DFT-r2SCAN run on Ba2Pd3AuSn4 (space group P-4m2, #115) finished: unscreened plasma energy of free electrons = 4.30 eV, least unscreened plasma energy over polarisations = 2.82 eV, lowest plasmon = 11.24 eV, plasmonic quality −ε1/ε2 at 633 nm = 0.79, sunlight absorbed by an opaque piece = 37 %, daylight through a 10 nm film = 41 %